DFT results

Formula; Functional; Shortest Ru_ads–Ru_surf distance [angstrom]; Closest C(ads)–Ru(surf) contact [angstrom]; Longest C–C bond in the adsorbed species [angstrom]; Ru–C bond length in the adsorbate [angstrom]
Ru(cyclo[C(C(CH3)2)CHCHC(CH3)CHCH]) adsorbed on Ru(0001); rev-vdW-DF2; 2.38; 2.14; 1.53; 2.14